Computed values

Q: What does GGA-PBEsol give for the neutral In vacancy (site 2 of 2) in ScIn2GaO6 in R3 (40-atom supercell, referenced to the pure elements)?
A: The formation energy is 7.94 eV.

Q: What does GGA-PBEsol give for the (110) surface of W6C5 in C2/m (13.1 Å film)?
A: The surface energy is 2.40 J/m2.

Q: What does r2SCAN+D3(BJ) give for a P atom occupying a Te lattice site (site 4 of 4) in WMoTe4 in P2_1/m (12.5% P doping)?
A: The density of states within about 0.4 eV of the Fermi level is 0.351 states/eV per atom.

Q: What does vdW-DF2 give for TiSnSe4 in P2/m (remark: doubtful: it includes the strain energy of another functional's geometry)?
A: The formation energy is -0.64 eV/atom.

Task: estimate the GGA-PBEsol result for Ti2SnGeO8(0 0 1) in Immm (thickness t = 9.8 Å).
Answer: surface energy 0.77 J/m2

Measurements on AlN (P63mc) find an ionisation energy of 9.5 eV (air-exposed epitaxial film, unchanged after sputter and anneal, synchrotron ARUPS).
Task: estimate the PBEsol+D3 result for aluminum nitride(1 1 0) in F-43m (thickness t = 4.7 Å).
Answer: ionization energy 5.23 eV

Task: estimate the GGA-PBE result for neutral Li at an interstitial site in Sn5SiGe6 in P31m (supercell size: 36 atoms).
Answer: largest shift of a host atom 0.068 Å

Q: What does GGA-PBEsol give for InGa2AsSb2(11-20) in P3m1 (thickness t = 8.6 Å)?
A: The theoretical band gap is 0.73 eV.

Task: estimate the GGA-PBEsol result for a neutral Li-on-In antisite in Li3InGa in R3m (35-atom cell).
Answer: density of states within about 0.4 eV of the Fermi level 0.221 states/eV per atom

Q: What does r²SCAN give for a neutral Li vacancy in LiMnNbO4 in P4322 (28-atom cell, from the pure elements) (remark: doubtful: it includes the strain energy of another functional's geometry)?
A: The formation energy is 3.46 eV.

Measurements on ZrCl4 (P2/c) find a formation enthalpy of -981 kJ/mol (298 K).
Q: What does PET-OMat-S (machine-learned potential) give for ZrCl4 in P2/c (remark: doubtful: it includes the strain energy of another functional's geometry)?
A: The formation energy is -2.02 eV/atom.

Q: What does MACE-MPA-0 (machine-learned potential) give for Al2PAs in R-3m?
A: The bulk modulus is 93 GPa.

Task: estimate the r²SCAN result for Mg3Cd2Zn3S8 in Cmm2.
Answer: formation energy -1.18 eV/atom

Task: estimate the PET-OMat-S (machine-learned potential) result for SnGeSi4 in P3m1.
Answer: bulk modulus 69 GPa

Task: estimate the GGA-PBE result for the neutral Ag vacancy in tetragonal AGS (32-atom supercell, referenced to the pure elements).
Answer: formation energy 1.01 eV

Q: What does r²SCAN give for neutral H at an interstitial site in titanium monosilicide in Cmmm (supercell size: 32 atoms)?
A: The density of states within about 0.4 eV of the Fermi level is 0.529 states/eV per atom.